Simulation summary

Crystal & Space group & System & Theory & Remark & Result & experiment \\
\hline
Sb4S4BrI3 & Pm & +1% uniaxial strain along [001] & GW (G₀W₀@PBE) & doubtful: the step to a band edge, which was taken from another method's bands, may not hold here & calculated band gap 2.13 eV & - \\
hexagonal La2O3 & P-3m1 & - & PBE & - & calculated minimum vertical band gap 3.978 eV & La2O3 (C-form, Ia-3): optical gap 5.6 eV (film, onset of strong absorption, UV absorption edge) \\
trigonal GaBN2 & P3m1 & -0.8% isotropic strain within the (0001) plane & r2SCAN & - & cell parameter a 2.863 Å; c lattice constant 14.41 Å; volumetric mass density 5.289 g/cm³; mean nearest-neighbour (NN) spacing 1.664 Å; minimum first-shell distance around B 1.501 Å; maximum first-shell bond length around boron 1.535 Å & - \\
trigonal ordered In0.25Ga0.75Sb & P3m1 & -1.5% isotropic strain within the (0001) plane & PBEsol & - & total energy per atom referenced to zero strain 4.641 meV per atom; average in-plane stress (σ_xx + σ_yy)/2 (tensile > 0) -1.673 GPa & - \\
In2GaPAs2 & Cm & -1% uniaxial strain along [001] & PBEsol & - & cell volume per atom 25.2 Å3/atom & - \\
orthorhombic GaAuSTe & Aem2 & - & PBEsol & - & ΔH_f -0.22 eV atom⁻¹ & - \\
ZnIn6GeN8 & P3m1 & - & mBJ & - & calculated band gap 0.53 eV & - \\
Sn2GeCdO4 & - & 2D form, lattice fixed to that of Sn2GeZnO4 & r2SCAN & - & calculated band gap 1.42 eV & - \\